Calculated properties

Crystal & System & Theory & Remark & Soft-mode frequency (E ∥ a) [cm⁻¹] & Soft-mode frequency (E ∥ b) [cm⁻¹] & Frequency of the soft mode polarized along c [cm⁻¹] & Soft-mode fraction of the ionic dielectric constant along a & Soft-mode fraction of the ionic dielectric tensor component ε$_{ion}$,bb & Soft-mode fraction of the ionic dielectric constant along c \\
\hline
anatase TiO$_{2}$:In,V (1 In and 1 V at Ti sites, 16-formula-unit cell) & lowest in energy of the arrangements tried, cell shape and volume relaxed, space group P1, parent anatase cell axes with a ≤ b & PBEsol & the same calculation in r2SCAN+rVV10 missed its lab check; the cell is polar, so this may be a frozen ferroelectric's response & 34 & 229 & 306 & 0.65 & 0.10 & 0.17 \\